We ran ωB97M-V//ωB97X-D3(BJ) on the gas-phase dissociative electron attachment e⁻ + Sb(CF3)Cl2 → Sb(CF3)Cl + Cl⁻ (remark: not checked against measurements) and found that its thermodynamic energy threshold E_thr at 0 K is -0.26 eV.

We ran r²SCAN on a vacancy of Ga next to interstitial H in β-Ga2O3 (space group C2/m) (charge -1, at a 4-fold site of Ga, Cs symmetry, atom: the defect's H, with 1 O as neighbours) and found that its largest principal self-force constant with all other atoms frozen is 44.7 eV/Å², its on-site force constant along the intermediate principal axis (all other atoms fixed) is 2.83 eV/Å², its on-site force constant along the softest direction (all other atoms fixed) is 1.81 eV/Å² and its decrease in harmonic zero-point energy on replacing hydrogen with deuterium is 89 meV.

When the gas-phase reaction CH3CH2SH + SiCl(OSiH3)3 → HCl + Si(OSiH3)3(SCH2CH3) (second reactant: a molecular model of a chloride; surface modeled: silica) is calculated with transition-state theory with Eckart tunneling on PBE0-D3(BJ)//ωB97X-D3(BJ) (remark: not checked against measurements), the log10 of the bimolecular rate constant in cm³/(molecule·s) at 100 °C (high-pressure limit) is -30.7, the log10 of the bimolecular rate constant in cm³/(molecule·s) at 200 °C (high-pressure limit) is -27.8, the log10 of the bimolecular rate constant in cm³/(molecule·s) at 300 °C (high-pressure limit) is -25.9 and the log10 of the bimolecular rate constant in cm³/(molecule·s) at 400 °C (high-pressure limit) is -24.5.

We ran LAK on r2SCAN geometries on an O atom (bonded to 3 In and 1 Zn; 2.57 Å from the defect) at interstitial H (charge -1; as H on metal; nearest metals Ga at 1.6 Å, Zn at 1.8 Å, Ga at 2.9 Å, In at 3.0 Å and Ga at 3.2 Å) in amorphous form of InGaZnO₄ (remark: such values missed their lab check; a learned potential made the glass; usually not the lowest form at this charge) and found that its ¹⁷O quadrupole coupling constant (C_Q) is -1.98 MHz.